DFT results

SiGeN₂O [P2₁] was studied in DFT (r2SCAN), where its energy of formation equals -1.24 eV/atom.